Calculated properties

Formula, Space group, Case, Method, Result
Mg3CdS4, P-4m2, -, PBE0-1/3, cell volume per atom 23 Å³ per atom
BiGa2Rh4V4Sb, "I-4, tetragonal", fixed Nb4Rh4Ga2BiSb cell, DFT-PBEsol, theoretical lowest direct band-gap energy E_dir 0.209 eV